According to DFT-r2SCAN, Ta substituting for Ca in CaCu2O3 in Pmmn (1 in 8) has a N(E) within ~0.4 eV of EF of 0.333 states/eV per atom.

At the DFT-PBEsol level, B4PAsSb2 in R3m (remark: without LO-TO splitting) shows a highest phonon wavenumber at q = 0 (without LO–TO splitting) of 760 1/cm.